DFT results

crystal  space group  case  method  remark  result  lab value
Cd4 Mg1 S2 Se3  R3m, #160  -  PET-OMat-S (machine-learned potential)  -  volume 27.7 Å³ per atom  -
Y2O2Te  I4/mmm  +0.8% biaxial strain in the (110) plane  PET-OMAD-S (machine-learned potential)  -  E(ε) − E(0) 1.331 meV atom⁻¹; direction-averaged in-plane stress σip (positive for tension) 1.349 GPa  -
CsNdS2  P63/mmc  +3% biaxial strain in the (0001) plane, other dimensions held  HSE06  -  calculated bandgap 3.20 eV  -
AgInTe2  I-42m  -0.5% biaxial strain in the (110) plane  r2SCAN  -  static relative permittivity 11.5  unstrained AgInTe2 (I-42d): static permittivity = 16.1 (298 K)
Ga2AlBSb4  I-42m  -  PBEsol+D3  -  volume 25.7 Å³ per atom  -
intermetallic Rh2CuPb  Fm-3m, #225  -  HSE06  -  E_f -0.22 eV per atom  -
RbCuS (rubidium copper sulfide)  I4/mmm, #139  I-4m2 before relaxation  r2SCAN  -  static relative permittivity 5.8  -
TaAlSn  Imma  -  WC  -  volume 22.6 Å³ per atom  -
Ta2N (tantalum nitride)  P63/mmc, #194  -  HSE06  without LO-TO splitting  highest phonon wavenumber at q = 0 (without LO–TO splitting) 599 cm-1  -
KLi2F3  Immm  -0.8% biaxial strain in the (010) plane  PBEsol  -  E(ε) − E(0) 0.394 meV atom⁻¹; direction-averaged in-plane stress σip (positive for tension) -0.703 GPa  -
Co4HfNbSi4 (cobalt hafnium niobium silicide)  Cmmm, #65  -  r2SCAN  -  volume 12.8 Å³ per atom  -
I3 P1 Zn3  Pm, #6  -3.6% [100] uniaxial strain  r2SCAN  -  static relative permittivity 9.0  -
BaMg5P4 (barium magnesium phosphide)  P-3m1, #164  -  PBEsol  -  volume 21.8 Å³ per atom  -
Mn2AlGe (manganese aluminum germanide)  I4mm, #107  +2% [110] uniaxial strain  r2SCAN  without LO-TO splitting  highest phonon wavenumber at q = 0 (without LO–TO splitting) 435 cm-1  -
intermetallic Hf3Ti2In  Cmmm, #65  pressure: 3 GPa  PBEsol  -  lowest optical phonon frequency at Γ (imaginary shown as negative) 101.2 cm-1  -
N2 Se1 Zr2  C2/m, #12  -  r2SCAN  -  volume 15.4 Å³ per atom  -
Al1 Ge1 P1  P3m1, #156  -  r2SCAN  -  conduction-band effective mass 0.35 m0  -
ZnAlBiS (zinc aluminum bismuth sulfide)  R3m, #160  -  r2SCAN  -  theoretical density 5.349 g/cm³; average nearest-neighbor distance 2.444 Å; a 4.218 Å; lattice parameter c 20.15 Å; average of the 4 shortest interatomic distances from the Bi site 2.653 Å  -
Pb2 S2 Te3 Zn3  R3m, #160  -  PBEsol  -  volume 29.9 Å³ per atom  -
intermetallic Pd2Ag3  R-3m, #166  -  r2SCAN+rVV10  -  average DOS within approximately ±0.2 eV of the Fermi level 0.405 states/eV per atom  -
Ge7 Si3  Imm2, #44  -  PET-MAD-S 1.6 (machine-learned potential)  -  E_f 0.01 eV per atom  -
rhombohedral NiF3  R-3c, #167  -  r2SCAN+rVV10  -  largest on-site spin moment 0.954 μ_B  -
ZrCuIn5  P4/mmm  -  HSE06  -  calculated bandgap 0.00 eV  -
Li4CdN2 (lithium cadmium nitride)  R-3m, #166  -  rMS-RPBEl  doubtful: it includes the strain energy of another functional's geometry  E_f -0.16 eV per atom  -